First-principles data

Q: What does r²SCAN give for V_O with added N near the a-HfO₂/a-In₂O₃ interface (1.0 Å into the a-HfO₂ from interface 1) (remark: one site in one model; a metastable level in HSE06; the defect moves or rebonds away from this site; includes a wider rearrangement of the stack; the same calculation in HSE06 missed its lab check)?
A: The ε(+4/+3) − E_VBM, a-In₂O₃ is 1.11 eV.